## Cs2InSb (P21/m, no. 11), under uniaxial strain of +1% in the [010] direction
RS-DDH results
calculated band-gap energy: 0.9 eV

## YCo3 (R-3m, no. 166), under uniaxial strain of +2.4% in the [0001] direction
r2SCAN results
net spin moment: 1.0 μB/atom
experiment: unstrained YCo3 (R-3m): saturation moment per atom 0.38 μB (crystalline, average Co moment)

## C2N2O6S2 (C2/c), at 1.5 GPa
r2SCAN+rVV10 results
conduction-band effective mass: 3.33 m_0

## Mg2HfPb (P4/mmm, no. 123)
MACE-MPA-0 (machine-learned potential) results
Voigt–Reuss–Hill shear modulus: 34.33 GPa
polycrystalline Young's modulus (Hill): 87.08 GPa
C11: 99.12 GPa
C12: 60.15 GPa
C13: 44.77 GPa
C33: 76.86 GPa

## Pb4SSe2Te (F222, no. 22), +3% biaxial strain in (110), no Poisson relaxation
r2SCAN results
calculated lowest direct bandgap: 0.581 eV

## Nb2CO2 (R-3m, no. 166)
r2SCAN+D3(BJ) results
calculated density: 6.428 g/cm3
average distance from each atom to its closest neighbor: 2.107 Å
a-axis lattice constant: 3.121 Å
lattice parameter c: 21.11 Å
average nearest-neighbor distance at the 3-coordinate O site: 2.085 Å

## BaCuSO (Pmmm)
r2SCAN results
average DOS within approximately ±0.2 eV of the Fermi level: 0.364 states/eV per atom
average electron speed at the Fermi level: 4.685 10⁵ m/s

## H4PbNCl3 (R3)
r2SCAN+rVV10 results
conduction-band effective mass: 0.52 m_0